First-principles data

Mg$_{2}$Zn$_{3}$S$_{5}$ (R3m), +1.5% biaxial strain in the (0001) plane by PBEsol → lattice constant c 47.08 Å, density 3.220 g/cm³, mean distance to the nearest neighbour 2.359 Å, shortest distance from Mg to its first shell of neighbours 2.413 Å, longest distance from Mg to its first shell of neighbours 2.452 Å, strain normal to the (0001) plane -1.064 %